First-principles data

According to rev-vdW-DF2, a 2D sheet of rhombohedral La2GeI2 (space group R-3m, No. 166) (1-layer-thick film) has a ΔE_f of -1.44 eV atom⁻¹.
According to r²SCAN+D3(BJ), orthorhombic InAgSbS4 (space group Imma, No. 74) has a ΔE_f of -0.48 eV atom⁻¹.
According to OFR2, orthorhombic Cu3Ni3Co (space group Imm2, No. 44) (remark: doubtful: it includes the strain energy of another functional's geometry) has a ΔE_f of 0.06 eV atom⁻¹.
At the MS2 level, a 2D sheet of Hf2S2TeSe (remark: doubtful: it includes the strain energy of another functional's geometry) shows a ΔE_f of -1.38 eV atom⁻¹.
At the PBEsol level, Hf4C3N (space group P4/mmm) shows a ΔE_f of -1.27 eV atom⁻¹.
At the r²SCAN level, tetragonal RhIrFe6Ti8 (space group I4/mmm, No. 139) (remark: doubtful) shows a ΔE_f of -0.42 eV atom⁻¹.
According to HSE06+D3(BJ), monoclinic CdPbBr2I2 (space group C2/m, No. 12) (remark: doubtful: it includes the strain energy of another functional's geometry) has a ΔE_f of -1.07 eV atom⁻¹.
According to PBEsol, Hf6Co4SiGe5 (space group Cm) has a ΔE_f of -0.76 eV atom⁻¹.
According to PBEsol, orthorhombic ZnLaCd4 (space group Pmma, No. 51) has a ΔE_f of -0.24 eV atom⁻¹.
According to TM, monoclinic Mo2CrWZr2 (space group C2/m, No. 12) has a ΔE_f of -0.07 eV atom⁻¹.
At the MACE-MPA-0 (machine-learned potential) level, monoclinic Hf3Te2Se4 (space group Pm, No. 6) (remark: doubtful: it includes the strain energy of another functional's geometry) shows a ΔE_f of -1.18 eV atom⁻¹.
According to LDA, orthorhombic Au2RbPSe4 (space group I222, No. 23) (remark: doubtful: it includes the strain energy of another functional's geometry) has a ΔE_f of -0.26 eV atom⁻¹.